DFT results

Compound, Symmetry, System, Theory, Remark, γ_surf [J/m^2]
Al3AgSr2, Cm, (001) face, r²SCAN, -, 0.54
Ga3BO6, Pnma, (011) face, r²SCAN, -, 1.17
Ti4ON, Fdd2, (120) face, r²SCAN, -, 2.17
Ba4LaO10B3, Cm, (130) face, r²SCAN, -, 0.71
Sr2Si5N8, Pmn21, (001) surface, r2SCAN+rVV10, may be polar, 2.52
RuTa8, R-3, (0001) face, r2SCAN+rVV10, -, 3.20
δ-tripotassium hexafluoroaluminate, -, (111) face, r2SCAN+rVV10, may be polar, 0.92
Ba2Sr3Pd, Cmcm, (041) surface, GGA-PBEsol, -, 0.37
Sb3TeS2, P-3m1, (0001) face, r2SCAN+rVV10, -, 0.17
Tc3Fe13, Amm2, (010) surface, r²SCAN, -, 2.58
ordered Mg0.5Cd0.5BeSe2, I-42m, (103) face, r2SCAN+rVV10, -, 0.69
HfTaC, Pnma, (001) surface, r²SCAN, -, 2.83
NiCoV6, Pm-3, "(100) face, spin polarization neglected", r²SCAN, -, 3.09
Mn2Sc2O7, Fd-3m, (211) surface, r²SCAN, may be polar, 1.86
W3B2, Cmmm, (041) surface, r²SCAN, -, 3.07
Ba4ZrRu3O12, R-3m, (10-11) surface, r²SCAN, -, 1.31
IrZr3, I-42m, (100) face, r²SCAN, -, 1.84
ZnCd2Se2S, Cmc2_1, (100) face, r2SCAN+rVV10, -, 0.48
RbAu3Cd5, Cmcm, (112) surface, r²SCAN, -, 0.55
ordered Mg0.5Hg0.5GeP2, I-4, (112) face, r²SCAN, may be polar, 0.80
SnHgCu2TeSe3, Cm, (20-1) face, r2SCAN+rVV10, -, 0.49
GaCa3As3, Pnma, (100) face, r²SCAN, may be polar, 0.98
Li2BaMg10, Fmmm, (113) surface, r²SCAN, -, 0.70
powellite (calcium molybdenum oxide), -, (114) face, r²SCAN, -, 0.65